crystal & space group & functional & result \\
\hline
LaZn & Pnma, #62 & DFT (r2SCAN) & Im ε$_{inter}$ at ħω = 0.5 eV 89; Im ε$_{inter}$ at ħω = 0.75 eV 53; Im ε$_{inter}$ at ħω = 1 eV 44; Im ε$_{inter}$ at ħω = 1.25 eV 36; Im ε$_{inter}$ at ħω = 1.5 eV 36; Im ε$_{inter}$ at ħω = 2 eV 21 \\
YScHf$_{2}$N$_{4}$ & Imma, #74 & DFT (r2SCAN) & Im ε$_{inter}$ at ħω = 0.5 eV 13; Im ε$_{inter}$ at ħω = 0.75 eV 4.2; Im ε$_{inter}$ at ħω = 1 eV 2.0; Im ε$_{inter}$ at ħω = 1.25 eV 1.1; Im ε$_{inter}$ at ħω = 1.5 eV 0.71; Im ε$_{inter}$ at ħω = 2 eV 0.36 \\
Bi & I4/mmm, #139 & r2SCAN+rVV10 & Im ε$_{inter}$ at ħω = 3 eV 7.6; Im ε$_{inter}$ at ħω = 5 eV 2.1 \\
Nb2Fe3Pt & P63/mmc & DFT (r2SCAN) & Im ε$_{inter}$ at ħω = 3 eV 19; Im ε$_{inter}$ at ħω = 5 eV 9.5 \\